According to SOGGA11-X, Ge1 Nb2 O8 Sr1 (C2/m, no. 12) (-3% biaxial strain in the (001) plane) has a calculated E$_{g}$ of 7.81 eV. According to HSE06, the calcium cadmium zinc telluride CaCd$_{2}$Zn$_{2}$Te$_{5}$ (R3m, no. 160) (-1.5% uniaxial strain along [0001]) has a calculated E$_{g}$ of 1.59 eV. According to HSE12s, AgBiF4 (I41/amd) has a calculated E$_{g}$ of 5.37 eV. According to HSE06+D3, Br3 Te1 (Cm, no. 8) (at 1 GPa) has a calculated E$_{g}$ of 2.90 eV. According to HSE06, the Ag-Cu compound Ag$_{4}$Cu (I4/mmm, no. 139) has a calculated E$_{g}$ of 0.00 eV. According to N12-SX, CdTiN2 (R-3m) (on the lattice of CdHfN2) has a calculated E$_{g}$ of 1.69 eV. According to HSE06, M'-LuTaO4 (P2/c) has a calculated E$_{g}$ of 5.68 eV. At the HSEsol level, Mg2Ge (Pnma) shows a calculated E$_{g}$ of 0.00 eV. In experiments on Mg2Ge (Fm-3m), the band gap is 0.57 eV (0 K, indirect). At the HISS level, the strontium bismuth bromide Sr$_{3}$BiBr$_{3}$ (Pm$\bar{3}$m, no. 221) shows a calculated E$_{g}$ of 2.47 eV. At the GGA-PBEsol level, Al2 Ge2 O7 (C2/m, no. 12) shows a calculated E$_{g}$ of 3.68 eV. At the HSE06 level, the magnesium cadmium zinc telluride MgCdZnTe$_{3}$ (P1, no. 1) shows a calculated E$_{g}$ of 2.37 eV. According to HSEsol, CoPtNi2GeSi (P4mm) has a calculated E$_{g}$ of 0.00 eV. At the SG4 level, Lu2O2Se (P-3m1) shows a calculated E$_{g}$ of 1.89 eV. According to GGA-PBEsol, the Nb-Ru compound NbRu$_{5}$ (P$\bar{6}$2m, no. 189) has a calculated E$_{g}$ of 0.00 eV. According to vdW-DF3-opt2, ordered In$_{0.5}$Al$_{0.5}$Sb$_{0.25}$As$_{0.75}$ (P$\bar{4}$m2, no. 115) (remark: doubtful: the gap is so narrow that the bands may be crossed or inverted) has a calculated E$_{g}$ of 0.11 eV. According to mBEEF, RbSe (Immm) has a calculated E$_{g}$ of 1.74 eV.